Simulation summary

With DFT (PBEsol), we obtain for InAgK2Br6 (Fm-3m, #225) (remark: doubtful) a Hill shear modulus of 9.38 GPa, a Hill-averaged Young's modulus of 25.35 GPa, an elastic constant C11 of 46.66 GPa, an elastic constant C12 of 19.41 GPa, an elastic constant C44 of 7.27 GPa and a VRH Poisson's ratio of 0.352.